compound & system & theory & remark & ground-state Bader charge of Mo [e] & net Bader charge of the core-ionized molybdenum atom, core-hole charge included [e] \\
\hline
adsorbate-free Mo(110) & surface Mo atom (bonded to 10 Mo, and to F of the adsorbate; 0.1 Å above the adsorbate-free surface's top heavy atom) beside intact adsorbed HF, surface coverage 0.89 nm⁻² & r2SCAN on r2SCAN+rVV10 geometries & at best metastable, as a reacted form is lower & 0.10 & -0.32 \\